Calculated properties

r2SCAN predicts that SnZrHfC [P63mc] has a quadrupole coupling size (Zr) of 14.6 MHz, a highest NQR line (Zr) of 4.39 MHz, a field gradient Vzz (Sn) of -29.9 ×10²¹ V/m², a field gradient's asymmetry (Sn) of 0.00, a field gradient Vzz (C) of 0.15 ×10²¹ V/m² and a field gradient's asymmetry (C) of 0.00.